crystal & space group & system & method & thermopower S with 1e+18 carriers/cm³ at 900 K [μV K⁻¹] & thermopower S with 1e+19 carriers/cm³ at 900 K [μV K⁻¹] & thermopower S with 1e+20 carriers/cm³ at 900 K [μV K⁻¹] & thermopower S with 1e+21 carriers/cm³ at 900 K [μV K⁻¹] \\
\hline
Ba3SnP3 & P21/c & holes & HSE06 with spin–orbit coupling & 640 & 444 & 249 & 73 \\